Computed values

Calculations on a neutral Sn-site vacancy (13-fold site) in orthorhombic AgSn5 in Fmmm (24-atom host supercell, Ag-rich regime) with BEEF-vdW (remark: doubtful: it includes the strain energy of another functional's geometry) yield an E_f of 0.23 eV.